Rh7CuGe8 (Pm), reactions: hydrogen, pH: 0 by RPBE → theoretical limiting potential for hydrogen evolution (HER) with the RPBE functional -0.02 V, ΔG_H* (RPBE) -0.02 eV